First-principles data

Compound & Symmetry & Case & Functional & Remark & Result \\
\hline
In$_3$NAs$_2$ & P3m1 & (11$\bar{2}$0) face, 6.0 Å thick layer & DFT (LDA) & - & E$_{vac}$ − E$_{VBM}$ 5.08 eV \\
LaAgO$_2$ & R$\bar{3}$m & (11$\bar{2}$0) face, 5.8 Å thick layer & HSE06@PBE & - & conduction band minimum below the vacuum level 1.55 eV \\
KTiSe$_2$ & R3m & - & MACE-MPA-0 (machine-learned potential) & - & incompressibility 42 GPa \\
matlockite-type BaFI & P4/nmm & - & DFT (r2SCAN) & doubtful: it includes the strain energy of another functional's geometry & formation enthalpy -3.29 eV atom⁻¹ \\
Ru$_3$RhCo$_2$Al$_6$ & Cmmm & - & DFT (PBEsol) & - & a-axis lattice constant 5.846 angstrom; b-axis lattice constant 17.54 angstrom; c 2.964 angstrom; theoretical density 7.496 g/cm³; average nearest-neighbour interatomic distance 2.524 angstrom; mean Ru–neighbor distance (8 nearest neighbors) 2.544 angstrom \\
CdHgSe$_2$ & P3m1 & - & DFT (PBEsol) & - & average volume per atom 28.6 Å³/atom \\
InGaNAs & P3m1 & - & PET-OMat-S (machine-learned potential) & - & formation enthalpy -0.10 eV atom⁻¹ \\
ScTaGe$_2$Te$_2$ & P4mm & neutral interstitial Te (Te$_{\mathrm{i}}$), 24-atom supercell, elemental reference states & DFT (PBEsol) & - & defect formation enthalpy ΔH$_f$ 6.14 eV \\
tungsten vanadium sulfide (WVS4) & P-6m2 & P on the S site (next to 3 V), 6.25% P & PBE+D3(BJ) & - & a-axis lattice constant 3.154 angstrom; c 11.75 angstrom; mean dopant–neighbour distance over the 3 closest atoms 2.358 angstrom; change in average atomic volume -0.560 % \\
Cs$_2$H$_6$SnO$_6$ & R$\bar{3}$ & - & DFT (PBE) & - & computed energy band gap 3.51 eV \\
PbSnO$_2$ & P4/nmm & nanosheet, 4-layer slab & PBE0@PBE & - & E$_{vac}$ − E$_{VBM}$ 4.17 eV \\
tantalum monocarbide (TaC) & I4/mmm & - & DFT (r2SCAN) & - & mean density of states in a window of roughly ±0.4 eV centred on E$_F$ 0.305 states/eV per atom \\
BaCa$_5$ & C2/m & (010) face, 12.0 Å thick layer & DFT (PBE) & - & work function φ 2.83 eV \\
SnGeSi & Cm & (010) face, film thickness: 4.2 Å, termination: H & DFT (PBE) & - & computed energy band gap 1.79 eV \\
InAl2N3 & P3m1 & Cd substituting for Al (site 2 of 4), 1 in 12 & DFT (LDA) & doubtful: it includes the strain energy of another functional's geometry & substitutional energy 5.34 eV \\
TiTaTe$_4$ & P$\bar{3}$m1 & neutral Ta antisite on the Te site (TaTe) (next to 3 Ta), 24 atoms per supercell & PBE+D3(BJ) & - & mean density of states in a window of roughly ±0.4 eV centred on E$_F$ 0.583 states/eV per atom \\